Calculated properties

B2GP-PLYP-D3(BJ)//ωB97X-D3(BJ) run on gaseous Mo(EtCp)⁻, septet, anion of: (ethylcyclopentadienyl)molybdenum (remark: the singlet is spin-contaminated, so the true gap may differ much) finished: electronic energy of the singlet relative to the septet = 0.44 eV